Simulation summary

[r2SCAN] orthorhombic NiPdSi (Pnma, #62): theoretical band gap = 0.00 eV
[HSE06] tetragonal CaMg3Te4 (P4/mmm, #123): theoretical least direct gap = 1.38 eV, theoretical band gap with spin-orbit coupling = 0.60 eV
[r2SCAN] cubic Mn2MoIn (Fm-3m, #225): density = 8.22 g/cm³, cohesive energy = 3.55 eV/atom, states at Fermi level = 0.546 per eV per atom
[r2SCAN] monoclinic Cu4MoO5 (P2, #3), no spin: theoretical least direct gap = 0.67 eV
[r2SCAN] monoclinic IrSiO4 (C2, #5): largest atomic moment = 0.25 μB, magnetisation = 0.00 T, size of the spin polarisation at Fermi level = 0.00 %, lead of parallel spins over the best other order = -4 meV per magnetic atom
[r²SCAN+rVV10] tetragonal NaGaSe2 (I4/mcm, #140): shear modulus = 17 GPa, Young's modulus = 43 GPa
[r2SCAN] tetragonal Mn6GeSi (P4/mmm, #123): energy given off on taking up F2 = 8.62 eV per molecule, mass that the first step takes up as F2 = 4.4 %
[r2SCAN] Cr2AuC MAX phase: bulk modulus = 141 GPa
[r2SCAN] cubic CrCoRuSi (F-43m, #216): density = 8.35 g/cm³, energy above competing phases = 84 meV/atom, cohesive energy = 5.13 eV/atom, states at Fermi level = 0.49 per eV per atom
[r2SCAN] orthorhombic Ca3Ag4Au3 (Pnma, #62): formation energy = -0.51 eV per atom
[r²SCAN+DMFT at 600 K with a fixed double counting, paramagnetic] Li2CoNi6Ga3 (P-3m1), double counting: fixed, bands: r2scan, kelvin: 600: paramagnet's gap by DMFT = 0.0 eV, paramagnet's largest lasting local moment along one axis by DMFT = 1.03 μB, largest instantaneous local moment along one axis by DMFT = 1.63 μB
[r²SCAN+rVV10] monoclinic BeGaSiP3 (C2, #5): density = 3.12 g/cm³, energy above competing phases = 10 meV/atom, cohesive energy = 4.19 eV/atom